With B2GP-PLYP-D3(BJ)//ωB97X-D3(BJ), we obtain for the gas-phase dissociative electron attachment e⁻ + MoH2F4 → MoH2F3⁻ + F (remark: not checked against measurements) a 0 K thermochemical threshold energy of 1.50 eV.
Calculations on vacancy-mediated Co diffusion in TiAl3 (titanium trialuminide) in No. 139 (on Al's site, paired with a vacancy of Al) with PBEsol on r²SCAN geometries yield a magnetic moment of Co in the lowest-energy state of 0.51 Bohr magnetons.
With r2SCAN meta-GGA, we obtain for a free-standing 1.79 nm thick (100) film of NiSi2 in Fm-3m (13 atomic layers, both faces Si-terminated, 300 K, current along [001]) (remark: not checked against measurements) a width-normalized ballistic conductance at ΔEF = -0.2 eV of 14.2 G₀/nm, a width-normalized ballistic conductance at ΔEF = -0.1 eV of 13.7 G₀/nm, a width-normalized ballistic conductance at ΔEF = +0.1 eV of 13.7 G₀/nm and a width-normalized ballistic conductance at ΔEF = +0.2 eV of 14.3 G₀/nm.
Calculations on a layer of adsorbed SiCl on Si-terminated hexagonal MoSi2(10-11) (1.07 nm² cell) with r²SCAN+rVV10//rev-vdW-DF2 (remark: not checked against measurements) yield a Ē_f per adsorbate (θ = 8.4 nm⁻², zero of energy: SiH4(g), HCl(g), H2(g)) of -1.33 eV, a Ē_f per adsorbate (θ = 9.4 nm⁻², zero of energy: SiH4(g), HCl(g), H2(g)) of -1.16 eV and a Ē_f per adsorbate (θ = 10.3 nm⁻², zero of energy: SiH4(g), HCl(g), H2(g)) of -1.01 eV.
With optB88-vdW//rev-vdW-DF2, we obtain for the reaction Si3H8* → SiH3SiH2* + SiH3* on Si-terminated C54-TiSi2(111) precovered with 8.8 Si per nm² (1.36 nm² cell) (remark: the same calculation in rev-vdW-DF2 missed its lab check on clean surfaces' barriers; it binds differently on the clean surface) a coverage-induced shift of the transition-state energy from its clean-surface value, both relative to the gas phase of 0.76 eV.
Calculations on HfO2 in the monoclinic P21/c phase with cation-site fractions of 12.5% Al and 6.25% Ge and a compensating O-site vacancy fraction of 3.12% (stress-free, one quasi-random Hf26Al4Ge2O62 cell) with DFT (PBEsol) (remark: not checked against measurements; the polar phase is strongly distorted) yield a ΔE vs. Pca2_1 of -76.1 meV per formula unit.
Calculations on F on O's site next to F on O's site in α-quartz SiO2 in P3221 (charge -1, spin 1/2, about C1 symmetry, nucleus: Si with 1 F at 1.65 Å, 2 O at 1.70 Å and 1 Si at 2.35 Å, part of the defect and with the most spin) with DD-PBE0 on HSE06 geometries (remark: this charge is never the stable one) yield an atomic spin population (Voronoi partitioning) of 0.444 electrons.
Calculations on HCl adsorbed on the Co(0001) surface with detailed balance with unit sticking on optB88-vdW//rev-vdW-DF2 (remark: the same calculation in rev-vdW-DF2 missed its lab check on binding energies) yield a log10 k_des(200 °C) in s⁻¹ of 11.3, a log10 k_des(300 °C) in s⁻¹ of 11.7 and a log10 k_des(400 °C) in s⁻¹ of 11.9.